DFT results

According to HSE06 hybrid DFT, Va_{Sr} in Sr₂ZnP₂ [Ibam] has a transition level above valence band (+2/0) of 0.22 eV, a transition level below conduction band (+2/0) of 1.18 eV, a transition level above valence band (0/-2) of 0.29 eV and a transition level below conduction band (0/-2) of 1.11 eV.
At the HSE06 hybrid DFT level, the (001) surface of BiInS3 [Pnma] (ending in S over Bi, from the bulk band edges) shows an ionization potential of 6.46 eV.
According to HSE06 hybrid DFT, the (C_{Ga}–Cd_{Ga}) defect complex in alpha-GaN has a binding energy (positive if they attract) (Fermi level at the valence band's top) of 1.32 eV, a binding energy (positive if they attract) (Fermi level at mid-gap) of 1.01 eV, a binding energy (positive if they attract) (Fermi level at the conduction band's bottom) of 1.01 eV and a binding energy (positive if they attract) (between neutral defects) of 3.74 eV.
According to r2SCAN meta-GGA, the (001) Sc₅NiPd₄ surface [P4/mmm] (Sc termination above Ni and, on the other side, Pd termination above Sc, Pd, Sc, Pd, Sc and Pd) has a mean surface energy of 1.65 J/m² and a mean tensile surface stress averaged over directions of 1.3 N/m.